BaNb₂O₄ (Pbcn) by r2SCAN => D_calc 6.40 g/cc, formation energy with respect to competing phases 57 meV per atom, E_coh 6.58 eV per atom
NiO(OH)₂ (P2₁2₁2₁) by r2SCAN+U => D_calc 3.66 g/cc, formation energy with respect to competing phases 127 meV per atom
K₄Co₇O₁₄ (R3) by r2SCAN+U+rVV10 => D_calc 4.42 g/cc, formation energy with respect to competing phases 2 meV per atom
HgIn2HfS6 (I41/amd) by r2SCAN+rVV10 => D_calc 5.65 g/cc, E_coh 4.06 eV per atom
TiOsIrGa (F4̄3m) by r2SCAN => D_calc 14.68 g/cc, formation energy with respect to competing phases -39 meV per atom, E_coh 6.42 eV per atom
Ga₄Al₁₂SiAs₁₅ (I4̄3m) by r2SCAN => D_calc 3.99 g/cc, formation energy with respect to competing phases 32 meV per atom, E_coh 3.72 eV per atom, N(E_F) 0.18 per eV per atom
Mg₅CdS₆ (C2/m) by r2SCAN => D_calc 3.26 g/cc, formation energy with respect to competing phases 26 meV per atom, E_coh 3.79 eV per atom
Mo₆ZnGa₃N₂ (R32) by r2SCAN => D_calc 9.26 g/cc, formation energy with respect to competing phases 123 meV per atom, E_coh 4.64 eV per atom, N(E_F) 0.71 per eV per atom
CsSc₂₁B₂₄Sb₆N₆ (P6̄2m) by r2SCAN => D_calc 4.40 g/cc, E_coh 5.88 eV per atom, N(E_F) 0.243 per eV per atom
baddeleyite titanium dioxide by r2SCAN => D_calc 4.57 g/cc, formation energy with respect to competing phases 41 meV per atom, E_coh 6.74 eV per atom; vs experiment: density = 4.72 g/cm³ (akaogiite); TiO2 (phase not stated): cohesive energy = 458 kcal/mol, or 6.62 eV per atom (experimental atomization energy)
HfV₉O₂₅ (P1̄) by r2SCAN+U => D_calc 3.89 g/cc, formation energy with respect to competing phases 59 meV per atom
K2La2Zr3O10 (P21/c) by r2SCAN => D_calc 5.10 g/cc, formation energy with respect to competing phases 17 meV per atom, E_coh 6.65 eV per atom
Rb2PtSe2 (Immm) by r2SCAN+rVV10 => D_calc 6.06 g/cc, formation energy with respect to competing phases -93 meV per atom, E_coh 3.69 eV per atom
MAX-phase Hf₂SnN by r2SCAN => D_calc 12.24 g/cc, formation energy with respect to competing phases 65 meV per atom, E_coh 6.28 eV per atom, N(E_F) 0.37 per eV per atom
LiAl₂O₂N (Pmc2₁) by r2SCAN+rVV10 => D_calc 2.94 g/cc, formation energy with respect to competing phases 33 meV per atom, E_coh 5.80 eV per atom
NiFe2Si2O8 (P21/c) by r2SCAN+U => D_calc 4.21 g/cc, formation energy with respect to competing phases 60 meV per atom